Calculated properties

TiTa4B10 in C2/m was studied in r²SCAN, where its average volume per atom equals 9.4 Å^3/atom.

Within r2SCAN+rVV10, orthorhombic ReAsS in Pmn2_1 is found to have a D_calc of 9.98 g/cm3, an energy above the convex hull of competing phases of 84 meV per atom, a cohesive energy per atom of 5.05 eV per atom and a density of states at the Fermi energy of 0.03 per eV per atom.

Within r²SCAN, the (001) facet of tetragonal Zn2AuInTe4 in I-42m is found to have a surface energy σ of 0.36 J/m².

orthorhombic Ta9As in Cmcm was studied in r2SCAN+rVV10, where its shear modulus equals 71 GPa and its modulus of elasticity in tension equals 192 GPa.

rock-salt TiN in Fm-3m was studied in a calculation of the electrons' pair interaction (RPA screening on LDA's bands, with Morel-Anderson retardation), where its μ* (ħω_ph = 25 meV) equals 0.10.

Within linear response in r2SCAN, trigonal Li3MgB6C6 in P-31m (spin-orbit: if heavy) is found to have an electron-phonon coupling constant of 0.90.

Within r2SCAN+rVV10, cubic Sc4C3 in I-43d is found to have an average volume per atom of 13.2 Å^3/atom.

Within r²SCAN, the (0001) facet of rhombohedral CsSc2TaO6 in R-3 is found to have a surface energy σ of 0.27 J/m².

Within r²SCAN, NiAs-type PtSn in P6_3/mmc is found to have an electron-phonon resistivity at 300 K of 7.6 μΩ·cm.

Within r²SCAN, monoclinic Ru8Al4Ge3Si6 in C2/c is found to have an average volume per atom of 14.1 Å^3/atom.

When CaVO3 (perovskite type, Pnma) is measured, the density is 4.291 g/cm³ (X-ray cell volume). Within r2SCAN+U, CaVO3 in P-1 is found to have a D_calc of 3.88 g/cm3 and an energy above the convex hull of competing phases of 69 meV per atom.

Within r2SCAN+U, monoclinic NiV2O6 in P2_1/c is found to have a total magnetic moment per atom of 0.00 μB/atom.

orthorhombic Ti3Ta4W12Ru4Os4Sn3 in Cmmm was studied in HSE06, where its calculated band gap equals 0.00 eV.

Within r²SCAN, orthorhombic Ho2PdGe6 in Amm2 is found to have a width of the photon-energy range with indefinite permittivity of 0.00 eV, a chroma in the L*a*b* color space of 3, a L* of 81, an a* of 0.00, a CIELAB b* of 3 and a smallest principal plasma frequency ħω_p of 2.48 eV.

Within r²SCAN, Co4AlSi6P in P-43m is found to have an average volume per atom of 12.7 Å^3/atom.

LaAlTeO6 in P6322 was studied in a learned potential, Reuss's bound at 300 K, on a structure that the potential relaxed and DFT didn't, where its bulk modulus in the Reuss approximation at 300 K computed with a machine-learned force field equals 149.3 GPa.